DFT results

compound; case; functional; remark; result
bilayer of BiTeBr (Te-Bi-Br from the bottom) on BiTeBr (Br-Bi-Te from the bottom) in AcB BaC stacking; stacking listed bottom to top, anions in uppercase; DFT-LDA; not checked against measurements; "stacking energy relative to AcB CbA 91.83 meV per unit cell; vertical distance between the nearest atomic planes of adjacent layers 3.850 Å"
bilayer of BiTeCl (Te-Bi-Cl from the bottom) on BiTeCl (Cl-Bi-Te from the bottom) in AcB AcB stacking; stacking listed bottom to top, anions in uppercase; DFT-LDA; not checked against measurements; "stacking energy relative to AcB CbA -30.34 meV per unit cell; vertical distance between the nearest atomic planes of adjacent layers 2.882 Å; interlayer shear mode of rigid layers 19.8 1/cm; interlayer breathing mode of rigid layers 27.2 1/cm"